LC-ωPBE-D3(BJ)/SMD//B3LYP-D4 predicts that the reaction of H₃O⁺(aq) with the SiO₂ model cluster Si(OSiH₃)₂(OH)-OSiH₃ that hydrolyzes the Si–O bond (3 extra explicit H2O, [etchant] = 1 M, associative pathway) (remark: this method missed its lab check; a structure keeps a stray imaginary mode; probably too high, as the hydronium must stay beside the bond) has a Gibbs free energy of the second intermediate (adduct) relative to the separated reactants at 25 °C of 78.7 kJ mol⁻¹.